Computed values

Ge2S2Sc2Se3 (space group P-3m1) was studied in PBE0 (remark: doubtful: it includes the strain energy of another functional's geometry), where its excess enthalpy over a mechanical mixture of P-3m1 Sc2Ge2Se5 and P-3m1 Sc2Ge2S5 equals 18.44 meV/atom.